Computed values

[r2SCAN+rVV10] substrate-free Hf0.5Zr0.5O2 film 8 cation layers thick, cut parallel to the (112) plane of the tetragonal P42/nmc crystal, indexed on a 3.6 × 3.6 × 5.2 Å cell, Hf and Zr in alternate planes, at -1.5% biaxial strain, bare (remark: not checked against measurements; the k-mesh can miss a band edge): E_vac − E_VBM averaged over both surfaces = 6.31 eV, mean electron affinity of the two faces = 2.52 eV, calculated band gap (counting any surface states) = 3.79 eV
[one-shot HSE06 on r2SCAN+rVV10 orbitals and geometries] a free-standing (101) film of 6 cation layers cut from tetragonal (P42/nmc) Hf0.5Zr0.5O2, indexed on a 3.6 × 3.6 × 5.2 Å cell, Hf and Zr in alternate planes, bare, doped with 1 Y for Hf and 1 interstitial H per 45 Å² cell, dopants in the middle layers (remark: not checked against measurements; the doped film is only metastable; the k-mesh can miss a band edge): ionization potential (IP) at the face with the higher vacuum level = 7.88 eV, lower of the two faces' vacuum levels minus the valence band edge energy = 7.70 eV, EEA on the high-vacuum-level side of the film = 2.45 eV, electron affinity relative to the lower of the film's two vacuum levels = 2.27 eV, calculated band gap (counting any surface states) = 5.43 eV